{"formula": "P replacing one Ge atom near the interface of the GeO2/Ge(001) stack after H addition", "case": "z = 3.6 Å into Ge, with z = 0 at interface 1", "xc": "TASK", "remark": "one site in one model; a metastable level in HSE06; the passivant doesn't stay bonded at the defect; the same calculation in HSE06 missed its lab check", "transition level above valence band of Ge (-1/-2) [eV]": 0.61}
{"formula": "amorphous InGaZnO_x (In/Ga/Zn molar ratio 1/4/1)", "case": "O atom (neighbours Ga at 1.86 Å (which has 5 O), Zn at 1.96 Å (4 O), Ga at 1.98 Å (5 O), Ga at 2.22 Å (4 O); 2.44 Å from the defect) at interstitial H (charge -1; as H on metal; nearest metals Ga at 1.6 Å, Zn at 2.4 Å, Ga at 2.8 Å, Zn at 2.9 Å and Ga at 3.0 Å)", "xc": "DFT-r2SCAN", "remark": "not checked against measurements; a learned potential made the glass; usually not the lowest form at this charge; without the cell's charged background, about 0.2 eV higher per unit of positive charge; with the core hole its sign may differ", "initial-state O 1s binding-energy shift (relative to its element's mean in the defect-free film) [eV]": 0.03, "initial-state O 1s binding-energy shift (relative to the same atom without the defect) [eV]": -0.57}